Computed values

| crystal | case | functional | remark | result |
|---|---|---|---|---|
| a-InGaZnO4 obtained at a quenching rate of 270 K ps⁻¹ | O atom (of those within 4 Å) whose 1s level changes most at an O vacancy (charge +2) | LAK with a full core hole on r²SCAN geometries | such values missed their lab check; a learned potential made the glass; some sites aren't minima in HSE06; some sites include a lasting rearrangement of the glass | site-averaged oxygen K-edge X-ray absorption centroid shift (16 sites, each referenced to the same atom without the defect) -0.02 eV; change in centroid energy of an atom's O K-edge absorption on introducing the defect, lowest of 16 sites -0.49 eV; ΔE_centroid (O K-edge XAS, same atom with defect minus without, max over 16 sites) 0.31 eV; standard deviation (1σ) of the O K-edge absorption centroid shift over 16 sites 0.22 eV; first-moment (centroid) shift ΔE of the O K-edge absorption versus the same atom in the defect-free host, mean for the 3 sites coordinated to 1 In and 2 Ga -0.15 eV; shift of the centroid of the O K-edge absorption (relative to the same atom without the defect, mean over the 4 sites where it's bonded to 1 In, 1 Ga and 2 Zn) -0.07 eV |
| a-In–Ga–Zn–O with cation ratio In:Ga:Zn = 3:1:2 | O atom (of those within 4 Å) whose 1s level changes most at an O vacancy (charge 0) | LAK with a full core hole on r²SCAN geometries | such values missed their lab check; a learned potential made the glass; some sites may ionize in a larger cell; some sites include a lasting rearrangement of the glass | site-averaged oxygen K-edge X-ray absorption centroid shift (14 sites, each referenced to the same atom without the defect) -0.08 eV; change in centroid energy of an atom's O K-edge absorption on introducing the defect, lowest of 14 sites -0.43 eV; ΔE_centroid (O K-edge XAS, same atom with defect minus without, max over 14 sites) 0.37 eV; standard deviation (1σ) of the O K-edge absorption centroid shift over 14 sites 0.24 eV |
| a-In–Ga–Zn–O with cation ratio In:Ga:Zn = 1:2:1 | O atom (of those within 4 Å) whose 1s level changes most at an O vacancy (charge +2) | LAK with a full core hole on r²SCAN geometries | such values missed their lab check; a learned potential made the glass; some sites include a lasting rearrangement of the glass | site-averaged oxygen K-edge X-ray absorption centroid shift (16 sites, each referenced to the same atom without the defect) -0.08 eV; change in centroid energy of an atom's O K-edge absorption on introducing the defect, lowest of 16 sites -0.61 eV; ΔE_centroid (O K-edge XAS, same atom with defect minus without, max over 16 sites) 0.82 eV; standard deviation (1σ) of the O K-edge absorption centroid shift over 16 sites 0.34 eV |
| a-In–Ga–Zn–O with cation ratio In:Ga:Zn = 1:1:4 | O atom (of those within 4 Å) whose 1s level changes most at an O vacancy (charge +2) | r²SCAN with a full core hole | such values missed their lab check; a learned potential made the glass; some sites include a lasting rearrangement of the glass | site-averaged oxygen K-edge X-ray absorption centroid shift (16 sites, each referenced to the same atom without the defect) -0.16 eV; change in centroid energy of an atom's O K-edge absorption on introducing the defect, lowest of 16 sites -0.81 eV; ΔE_centroid (O K-edge XAS, same atom with defect minus without, max over 16 sites) 0.20 eV; standard deviation (1σ) of the O K-edge absorption centroid shift over 16 sites 0.27 eV; shift of the centroid of the O K-edge absorption (relative to the same atom without the defect, mean over the 4 sites where it's bonded to 1 In, 1 Ga and 1 Zn) -0.02 eV; shift of the centroid of the O K-edge absorption (relative to the same atom without the defect, mean over the 3 sites where it's bonded to 4 Zn) -0.10 eV |